Calculated properties

With r2SCAN, we obtain for ordered MgSn<sub>0.5</sub>Ge<sub>0.5</sub>N<sub>2</sub>(010) surface (Pmn2<sub>1</sub>, No. 31) a surface energy γ of 1.4 J/m^2.

Calculations on Gd<sub>4</sub>Ga<sub>2</sub>O<sub>9</sub>(011) surface (P2<sub>1</sub>/c, No. 14) with r2SCAN yield a surface energy γ of 1.1 J/m^2.

Calculations on the (221) surface of B2 ScPt (Pm-3m) with r2SCAN+rVV10 yield a surface energy γ of 1.7 J/m^2.

With r2SCAN, we obtain for ordered BeGeAs<sub>0.5</sub>P<sub>1.5</sub>(210) surface (C2, No. 5) a surface energy γ of 1.1 J/m^2.

With r2SCAN, we obtain for LaAu(010) surface (Cmcm, No. 63) a surface energy γ of 0.8 J/m^2.

With r2SCAN+rVV10, we obtain for CsNbN<sub>2</sub>(100) surface (I-42d, No. 122) a surface energy γ of 1.5 J/m^2.

With r2SCAN+rVV10, we obtain for BaLa<sub>2</sub>ZnO<sub>5</sub>(111) surface (I4/mcm, No. 140) a surface energy γ of 1.2 J/m^2.

With r2SCAN, we obtain for CsCl-type YRh(111) surface a surface energy γ of 1.5 J/m^2.